Simulation summary

With r2SCAN+rVV10 on rev-vdW-DF2 geometries, we obtain for an ordered monolayer of the thiol C6HF5S (R-SH → RS* + ½ H2, R = pentafluorophenyl) on Cu(111) (clean surface) (2.6 molecules per nm², 1 per cell) (remark: not checked against measurements) a work function of the unfunctionalized surface of 4.97 eV.